DFT results

At the DFT-r2SCAN level, NiPdSi [P-62m] shows an Eliashberg coupling constant λ of 0.23, a relative contribution of the three lowest phonon branches to λ of 32 %, a superconducting transition temperature of 0.00 K, an anisotropic Tc of 0.00 K, a phonon-enhanced Sommerfeld coefficient of 2.0 mJ/(K² mol of formula units) and a N(EF) for both spins of 0.23 per eV per atom. At the DFT-r2SCAN level, LuNi4Cd [F-43m] shows an Eliashberg coupling constant λ of 0.14, a relative contribution of the three lowest phonon branches to λ of 12 %, a superconducting transition temperature of 0.00 K, an anisotropic Tc of 0.00 K, a phonon-enhanced Sommerfeld coefficient of 10 mJ/(K² mol of formula units) and a N(EF) for both spins of 0.65 per eV per atom. According to DFT-r2SCAN, La5P4S [Immm] has an Eliashberg coupling constant λ of 0.17, a relative contribution of the three lowest phonon branches to λ of 5 %, a superconducting transition temperature of 0.00 K, an anisotropic Tc of 0.00 K, a phonon-enhanced Sommerfeld coefficient of 5.9 mJ/(K² mol of formula units) and a N(EF) for both spins of 0.22 per eV per atom. At the DFT-r2SCAN level, Hf6Al2N [Fm-3m] shows an Eliashberg coupling constant λ of 1.00, a relative contribution of the three lowest phonon branches to λ of 16 %, a superconducting transition temperature of 8.8 K, an anisotropic Tc of 9.5 K, a McMillan superconducting critical temperature of 9.0 K and a Tc^AD of 9.6 K. According to DFT-r2SCAN, YRuSi [Pnma] has an Eliashberg coupling constant λ of 0.56, a relative contribution of the three lowest phonon branches to λ of 17 %, a superconducting transition temperature of 2.2 K, an anisotropic Tc of 2.4 K, a McMillan superconducting critical temperature of 2.5 K and a Tc^AD of 2.6 K. According to DFT-r2SCAN, ThPd2Si2 [I4/mmm] has an Eliashberg coupling constant λ of 0.40, a relative contribution of the three lowest phonon branches to λ of 30 %, a superconducting transition temperature of 0.27 K, an anisotropic Tc of 0.39 K, a McMillan superconducting critical temperature of 0.32 K and a Tc^AD of 0.32 K. At the DFT-r2SCAN level, YNiIn [P-62m] shows an Eliashberg coupling constant λ of 0.60, a relative contribution of the three lowest phonon branches to λ of 25 %, a superconducting transition temperature of 2.1 K, an anisotropic Tc of 2.4 K, a McMillan superconducting critical temperature of 2.4 K and a Tc^AD of 2.4 K. At the PBEsol with spin–orbit coupling level, TaW [P21/m] shows an Eliashberg coupling constant λ of 0.37, a relative contribution of the three lowest phonon branches to λ of 34 %, a superconducting transition temperature of 0.16 K, an anisotropic Tc of 0.19 K, a McMillan superconducting critical temperature of 0.19 K and a Tc^AD of 0.19 K. At the DFT-r2SCAN level, Pd8In2S [P4/mmm] shows an Eliashberg coupling constant λ of 0.23, a relative contribution of the three lowest phonon branches to λ of 24 %, a superconducting transition temperature of 0.00 K, an anisotropic Tc of 0.00 K, a phonon-enhanced Sommerfeld coefficient of 9.8 mJ/(K² mol of formula units) and a N(EF) for both spins of 0.31 per eV per atom. At the DFT-r2SCAN level, NdNiP [P63/mmc] shows an Eliashberg coupling constant λ of 0.42, a relative contribution of the three lowest phonon branches to λ of 17 %, a Tc (superconducting, no 4f moments) of 0.40 K, an anisotropic-gap critical temperature with the 4f electrons treated as non-magnetic of 0.55 K, a Tc (McMillan, no 4f moments) of 0.48 K and a superconducting Tc^AD with 4f magnetism ignored of 0.48 K. According to DFT-r2SCAN, Pd2As [Cmc21] has an Eliashberg coupling constant λ of 0.59, a relative contribution of the three lowest phonon branches to λ of 46 %, a superconducting transition temperature of 1.0 K, an anisotropic Tc of 1.1 K, a McMillan superconducting critical temperature of 1.2 K and a Tc^AD of 1.2 K. As measured, Pd2As (hexagonal) has a superconducting temperature of 0.6 K (annealed). At the PBEsol with spin–orbit coupling level, MgPd6Bi [P4/mmm] shows an Eliashberg coupling constant λ of 0.31, a relative contribution of the three lowest phonon branches to λ of 36 %, a superconducting transition temperature of 0.00 K, an anisotropic Tc of 0.00 K, a phonon-enhanced Sommerfeld coefficient of 17 mJ/(K² mol of formula units) and a N(EF) for both spins of 0.69 per eV per atom.